Calculated properties

Crystal; Space group; Case; Theory; Remark; Result
GaV₂O₆; C2/m, monoclinic; -; optB88-vdW; doubtful: it includes the strain energy of another functional's geometry; ΔEf -2.4 eV/atom
A-type Y2O3; P-3m1; -3% uniaxial strain along [11-20], other dimensions held; r²SCAN; -; effective mass of electrons 0.80 m_e
BiSbTe₃; -; 2D slab, uniaxial strain εxx = +4%, x ∥ shortest lattice vector; HSEsol; -; theoretical Eg (direct) 1.160 eV
LiIBr2; P63/mmc; -; PBEsol; -; mean atomic volume 30 Å3/atom
Fe₁₂La; I4/mmm, tetragonal; -; r²SCAN; -; "density of states within about 0.4 eV of the Fermi energy 0.742 states/eV per atom; DOS spin polarization near EF -57.09 %; maximum spin magnetic moment on a single atom 2.897 μB"
Ti₂NbO₆; P3̄1m, trigonal; -; MACE-MPA-0 (machine-learned potential); -; frequency of the lowest Γ-point optical mode (negative values denote imaginary frequencies) 25.67 cm-1
FeNaCs₂I₆; P3̄m1, trigonal; -; LDA; -; magnetization M 0.4 Bohr magnetons per atom
Sn₂FeBa₃O₉; P3̄m1, trigonal; uniaxial [112̄0] strain of +1.6%, laterally clamped; PET-OMat-S (machine-learned potential); -; "E_strained − E_unstrained 2.387 meV atom⁻¹; stress along the uniaxial loading direction (positive for tension) 3.298 GPa"